Calculated properties

formula; symmetry; system; functional; remark; substitution energy [eV]
Sr2V2O7; C2/m; Ti substituting for V, 1 in 6; HSE06; -; 1.40
Hf3Ta4C7 (hafnium tantalum carbide); Cm, No. 8; N replacing C (site 6 of 7), 1 in 21; rMS-RPBEl; doubtful: it includes the strain energy of another functional's geometry; -0.95
In2GaAlAs4 (indium gallium aluminum arsenide); Pm, No. 6; O replacing As (next to 1 Ga and 3 In), 1 in 16; MACE-MPA-0+D3(BJ) (machine-learned potential); -; -2.03
Zr2RuPt3Si4 (zirconium ruthenium platinum silicide); P-4m2, No. 115; Ta replacing Zr, 1 in 8; r2SCAN; -; 1.99